- trigonal TaNaRbBr6 (P-31c): r²SCAN+rVV10 mean Bader atomic volume of rubidium 29.4 Å3, mean Bader atomic volume of sodium 9.5 Å3, mean Bader atomic volume of tantalum 13.6 Å3, mean Bader atomic volume of bromine 41.8 Å3
- orthorhombic USrS3 (Pnma): DFT (r2SCAN) mean Bader atomic volume of strontium 18.4 Å3, mean Bader atomic volume of uranium 19.6 Å3, mean Bader atomic volume of sulfur 28.1 Å3
- orthorhombic SnScAuTe3 (Cmcm): r²SCAN+rVV10 mean Bader atomic volume of gold 23.1 Å3, mean Bader atomic volume of scandium 12.0 Å3, mean Bader atomic volume of tin 26.3 Å3, mean Bader atomic volume of tellurium 35.3 Å3
- monoclinic C6H14N8O10S (C2/c): r²SCAN+rVV10 mean Bader atomic volume of carbon 5.0 Å3, mean Bader atomic volume of hydrogen 1.9 Å3, mean Bader atomic volume of oxygen 16.5 Å3, mean Bader atomic volume of nitrogen 13.9 Å3, mean Bader atomic volume of sulfur 3.5 Å3
- orthorhombic Mn2Dy (Cmcm): DFT (r2SCAN) mean Bader atomic volume of dysprosium 18.5 Å3, mean Bader atomic volume of manganese 19.9 Å3
- hexagonal Al2FeHf6 (P-62m): DFT (r2SCAN) mean Bader atomic volume of hafnium 18.1 Å3, mean Bader atomic volume of iron 20.6 Å3, mean Bader atomic volume of aluminum 23.1 Å3
- monoclinic YAgCsBr5 (C2/c): r²SCAN+rVV10 mean Bader atomic volume of cesium 39.0 Å3, mean Bader atomic volume of silver 25.4 Å3, mean Bader atomic volume of yttrium 14.8 Å3, mean Bader atomic volume of bromine 40.8 Å3
- hexagonal Pd3Mg2Sr (P6/mmm): DFT (r2SCAN) mean Bader atomic volume of strontium 20.2 Å3, mean Bader atomic volume of magnesium 6.5 Å3, mean Bader atomic volume of palladium 28.8 Å3
- monoclinic UY2Na3Se6 (C2/m): r²SCAN+rVV10 mean Bader atomic volume of sodium 9.6 Å3, mean Bader atomic volume of yttrium 15.2 Å3, mean Bader atomic volume of uranium 22.2 Å3, mean Bader atomic volume of selenium 37.9 Å3
- tetragonal RhTa3 (P4/mmm): DFT (r2SCAN) mean Bader atomic volume of tantalum 16.2 Å3, mean Bader atomic volume of rhodium 19.1 Å3
- monoclinic CuPd4Mg (C2/m): DFT (r2SCAN) mean Bader atomic volume of magnesium 5.1 Å3, mean Bader atomic volume of palladium 17.5 Å3, mean Bader atomic volume of copper 11.8 Å3
- tetragonal SnFe13La6 (I4/mcm): DFT (r2SCAN) mean Bader atomic volume of lanthanum 27.4 Å3, mean Bader atomic volume of iron 15.2 Å3, mean Bader atomic volume of tin 43.1 Å3
- Ge11Si18As3 (P1): DFT (r2SCAN) mean Bader atomic volume of germanium 22.7 Å3, mean Bader atomic volume of silicon 19.5 Å3, mean Bader atomic volume of arsenic 27.6 Å3
- hexagonal W4Hf9Se (P63/mmc): DFT (r2SCAN) mean Bader atomic volume of hafnium 18.5 Å3, mean Bader atomic volume of tungsten 23.3 Å3, mean Bader atomic volume of selenium 24.5 Å3
- rhombohedral PtRh2Y4 (R-3m): DFT (r2SCAN) mean Bader atomic volume of yttrium 16.5 Å3, mean Bader atomic volume of rhodium 33.0 Å3, mean Bader atomic volume of platinum 27.7 Å3
- GdPuMn2As2O2 (P4mm): DFT (r2SCAN) mean Bader atomic volume of gadolinium 16.0 Å3, mean Bader atomic volume of plutonium 19.1 Å3, mean Bader atomic volume of manganese 13.4 Å3, mean Bader atomic volume of arsenic 27.5 Å3, mean Bader atomic volume of oxygen 12.5 Å3
- cubic perovskite CoTlF3: r²SCAN+U mean Bader atomic volume of thallium 24.1 Å3, mean Bader atomic volume of cobalt 9.1 Å3, mean Bader atomic volume of fluorine 12.5 Å3
- orthorhombic GaKH2 (Cmcm): DFT (r2SCAN) mean Bader atomic volume of potassium 22.4 Å3, mean Bader atomic volume of gallium 23.3 Å3, mean Bader atomic volume of hydrogen 13.1 Å3
- monoclinic ReLaSrN4 (P21/m): DFT (r2SCAN) mean Bader atomic volume of strontium 18.7 Å3, mean Bader atomic volume of lanthanum 19.5 Å3, mean Bader atomic volume of rhenium 12.3 Å3, mean Bader atomic volume of nitrogen 18.1 Å3
- Rh12Ir3Pt (P4/mmm): DFT (r2SCAN) mean Bader atomic volume of rhodium 13.4 Å3, mean Bader atomic volume of iridium 15.3 Å3, mean Bader atomic volume of platinum 15.9 Å3
- rhombohedral La2TeI2 (R-3m): r²SCAN+rVV10 mean Bader atomic volume of lanthanum 24.9 Å3, mean Bader atomic volume of tellurium 41.6 Å3, mean Bader atomic volume of iodine 50.4 Å3
- orthorhombic AgC3O4N (Pbca): DFT (r2SCAN) mean Bader atomic volume of silver 18.3 Å3, mean Bader atomic volume of carbon 7.3 Å3, mean Bader atomic volume of oxygen 13.5 Å3, mean Bader atomic volume of nitrogen 7.0 Å3
- orthorhombic NbTaZr (Imma): DFT (r2SCAN) mean Bader atomic volume of zirconium 16.8 Å3, mean Bader atomic volume of tantalum 23.0 Å3, mean Bader atomic volume of niobium 20.7 Å3
- MnSiN2 (Pna21): DFT (r2SCAN) mean Bader atomic volume of manganese 10.9 Å3, mean Bader atomic volume of silicon 3.2 Å3, mean Bader atomic volume of nitrogen 14.3 Å3
- monoclinic In2AuPd8 (C2/m): DFT (r2SCAN) mean Bader atomic volume of palladium 16.1 Å3, mean Bader atomic volume of gold 17.8 Å3, mean Bader atomic volume of indium 14.6 Å3
- monoclinic NbHfSe4 (C2/m): r²SCAN+rVV10 mean Bader atomic volume of hafnium 12.9 Å3, mean Bader atomic volume of niobium 13.6 Å3, mean Bader atomic volume of selenium 28.6 Å3
- Th6Mn23-type Fe23Yb6: DFT (r2SCAN) mean Bader atomic volume of ytterbium 16.5 Å3, mean Bader atomic volume of iron 14.5 Å3
- hexagonal Ni3Mg2As (P63/mmc): DFT (r2SCAN) mean Bader atomic volume of magnesium 5.6 Å3, mean Bader atomic volume of nickel 16.5 Å3, mean Bader atomic volume of arsenic 19.5 Å3
- monoclinic Al2ZnTi6 (C2/m): DFT (r2SCAN) mean Bader atomic volume of titanium 14.2 Å3, mean Bader atomic volume of zinc 19.5 Å3, mean Bader atomic volume of aluminum 21.2 Å3
- Sr3Mg2In3 (Immm): DFT (r2SCAN) mean Bader atomic volume of strontium 22.0 Å3, mean Bader atomic volume of magnesium 12.7 Å3, mean Bader atomic volume of indium 49.6 Å3
- Cs3KMo2S8 (P-3m1): r²SCAN+rVV10 mean Bader atomic volume of cesium 39.7 Å3, mean Bader atomic volume of potassium 19.5 Å3, mean Bader atomic volume of molybdenum 14.6 Å3, mean Bader atomic volume of sulfur 36.8 Å3
- rhombohedral TeS2 (R-3m): r²SCAN+rVV10 mean Bader atomic volume of tellurium 19.6 Å3, mean Bader atomic volume of sulfur 27.6 Å3